{"formula": "CsTlCl3", "sg": "Fm-3m, #225", "xc": "r2SCAN+rVV10", "B_0 [GPa]": 23}
{"formula": "LaVRu4Ge3", "sg": "I4mm, #107", "xc": "DFT-r2SCAN", "B_0 [GPa]": 166}
{"formula": "NiGa2", "sg": "Fm-3m, #225", "case": "nonmagnetic calculation", "xc": "DFT-r2SCAN", "B_0 [GPa]": 123}
{"formula": "MgPdTe", "sg": "F-43m, #216", "xc": "DFT-r2SCAN", "B_0 [GPa]": 83}
{"formula": "NdThOs3Si3", "sg": "P4/nmm, #129", "xc": "DFT-r2SCAN", "B_0 [GPa]": 127}
{"formula": "V3FeB2", "sg": "Pmm2, #25", "xc": "DFT-r2SCAN", "B_0 [GPa]": 200}
{"formula": "NaReO4", "sg": "F-43m, #216", "xc": "DFT-PBE", "B_0 [GPa]": 14}
{"formula": "CaAlSiN3", "sg": "P21, #4", "xc": "DFT-r2SCAN", "B_0 [GPa]": 182}
{"formula": "Li2TiO3", "sg": "C2/m", "xc": "DFT-r2SCAN", "B_0 [GPa]": 119}
{"formula": "Th2IrSi3", "sg": "P6/mmm", "xc": "DFT-r2SCAN", "B_0 [GPa]": 138}
{"formula": "Tl2Sb2S", "sg": "R-3m, #166", "xc": "r2SCAN+rVV10", "B_0 [GPa]": 20}
{"formula": "Hf3Co2RuSn3", "sg": "P-62m, #189", "xc": "DFT-r2SCAN", "B_0 [GPa]": 151}
{"formula": "NeTl2Ca3O4", "sg": "P-3m1, #164", "xc": "r2SCAN+rVV10", "B_0 [GPa]": 32}
{"formula": "double perovskite Cs2AgAuCl6", "sg": "I4/mmm, #139", "xc": "r2SCAN+rVV10", "B_0 [GPa]": 23}
{"formula": "TaBeB", "sg": "P-6m2, #187", "xc": "DFT-PBE", "B_0 [GPa]": 244}
{"formula": "Na2LiBr3", "sg": "Cmc21", "xc": "DFT-PBE", "B_0 [GPa]": 17}
{"formula": "LuScOs2", "sg": "Fm-3m, #225", "xc": "DFT-r2SCAN", "B_0 [GPa]": 167}
{"formula": "EuBi3O4Cl3", "sg": "I4mm, #107", "xc": "r2SCAN+rVV10", "B_0 [GPa]": 65}
{"formula": "Li2SiN2", "sg": "I-42d, #122", "xc": "DFT-r2SCAN", "B_0 [GPa]": 114}
{"formula": "NaMoReO6", "sg": "F-43m, #216", "xc": "DFT-PBE", "B_0 [GPa]": 215}
{"formula": "MnSn2O6", "sg": "P42/mnm, #136", "xc": "DFT-PBE", "B_0 [GPa]": 186}
{"formula": "KCrVO6", "sg": "P-1", "xc": "r2SCAN+rVV10", "B_0 [GPa]": 26}
{"formula": "NaMg4Sb3", "sg": "R-3m, #166", "case": "nonmagnetic calculation", "xc": "r2SCAN+rVV10", "B_0 [GPa]": 34}
{"formula": "InAlO3", "sg": "P63/mmc", "xc": "DFT-PBE", "B_0 [GPa]": 182}